Compound & Symmetry & Case & Theory & Result \\
\hline
CoO$_{2}$PSr & P4/mmm & - & LDA & density of states within about 0.2 eV of the Fermi energy 0.804 states/eV per atom; spin polarisation in the vicinity of the Fermi level -42.10 %; largest local magnetic moment (spin contribution) 0.865 Bohr magnetons \\
Ni3Al4 & C2/m & -2.4% biaxial strain in the (100) plane & PBE & density of states within about 0.2 eV of the Fermi energy 0.462 states/eV per atom \\
CdNbSb$_{2}$ & P3m1 & - & PBEsol & density of states within about 0.2 eV of the Fermi energy 0.933 states/eV per atom; average electron speed at the Fermi level 2.417 10⁵ m/s \\
NbSe$_{2}$Te$_{2}$W & P$\bar{6}$m2 & - & LDA & density of states within about 0.2 eV of the Fermi energy 0.574 states/eV per atom \\